Computed values

LAK on r2SCAN geometries run on amorphous In-Ga oxide (In:Ga = 2:1), O atom (bonded to 2 In and 2 Ga at 1.83 to 2.50 Å), defect-free, quenched sample 2 (remark: such values missed their lab check; a learned potential made the glass) finished: ¹⁷O NMR quadrupolar coupling parameter C_Q = -2.98 MHz
hybrid DFT (HSE06) run on zinc-blende Si0.5Ge0.5, Si-site Tc (Tc_Si), ordered alloy, total magnetic moment 1 μB for q = 0 and 0 μB for q = -1 (remark: such values missed their lab check) finished: Franck–Condon energy EFC in final charge state 0, from the ground-state geometry of initial charge state -1 = 0.06 eV, dimensionless Huang–Rhys coupling constant S for the defect relaxing in charge state 0 from its charge -1 geometry = 2.2, accepting-mode phonon energy ħΩ for charge state 0, along the 0/-1 configuration coordinate = 25 meV, Franck–Condon energy EFC in final charge state -1, from the ground-state geometry of initial charge state 0 = 0.06 eV, dimensionless Huang–Rhys coupling constant S for the defect relaxing in charge state -1 from its charge 0 geometry = 2.2, accepting-mode phonon energy ħΩ for charge state -1, along the 0/-1 configuration coordinate = 26 meV
HISS run on self-trapped holes (a peroxide at charge +2) in amorphous In-Ga oxide (In:Ga = 1:1), on atoms within a few Å of an O site at the top of the valence band, originally bonded to Ga at 1.82 Å, Ga at 1.88 Å, In at 2.26 Å (remark: a learned potential made the glass; not checked against measurements, and a related check on crystals missed; a single hole may be bound too weakly; one site in one model) finished: (2+/+) double donor level below the conduction band = 2.10 eV, (+/0) donor level below the conduction band = 2.68 eV, (2+/+) double donor level above the valence band = 1.69 eV, (+/0) donor level above the valence band = 1.11 eV
ωB97M-V//ωB97X-D3(BJ) run on gas-phase dissociative ionization e⁻ + YMeCl2 → YCl2 + CH3⁺ + 2 e⁻ (remark: not checked against measurements) finished: 0 K thermochemical threshold energy = 12.70 eV
r2SCAN+rVV10 run on H-terminated 4H-SiC(0001) (one H per surface Si atom), etch step (*C)3SiH + HF(g) → (*C)3SiF + H2(g) (HF replacing H), 0.98 nm² surface cell (remark: on the hexagonally stacked one of this polytype's two terraces; charges from the smooth valence density) finished: net Bader charge on the Si atom involved in the reaction at the transition state = 2.78 e, net Bader charge on the F atom involved in the reaction at the transition state = -0.78 e
rev-vdW-DF2//r2SCAN+rVV10 run on bare rhodium(111), reaction aniline → C6H6N* + H* (by C-H scission), 0.99 nm² supercell (remark: r2SCAN+rVV10 missed its lab check on barriers; its electronic state is in doubt; r2SCAN+rVV10's magnetism here may be an artefact) finished: energy barrier with respect to the adsorbed state = 1.20 eV, ETS − E(separated reactants) = -1.64 eV
harmonic transition-state theory on r2SCAN+rVV10//rev-vdW-DF2 run on cleavage of adsorbed SiF3CH3 into adsorbed SiF2CH3 and one F adatom on the Si-terminated (021) face of TiSi2 in the C49 structure (lattice constants ordered a < c < b) (remark: the same calculation in rev-vdW-DF2 missed its lab check on barriers; DFT didn't follow the whole path) finished: 200 °C forward rate constant, log10(k/s⁻¹) = 4.5, 300 °C forward rate constant, log10(k/s⁻¹) = 5.8, 400 °C forward rate constant, log10(k/s⁻¹) = 6.6, log10 of the reverse rate constant in s⁻¹ at 300 °C, per site at unit coverages = 3.1, common logarithm of the reaction probability per molecule striking the surface from the gas at 300 °C = -7.4
scalar-relativistic MP2 run on helium–chromium neutral-atom pair in isolation, lowest-energy state found, separate α and β spatial orbitals (remark: unlike r2SCAN's) finished: number of spin-up minus spin-down electrons with the atoms 0.4 Å apart = 0.00, number of spin-up minus spin-down electrons with the atoms 0.7 Å apart = 0.00, number of spin-up minus spin-down electrons with the atoms 1.2 Å apart = 6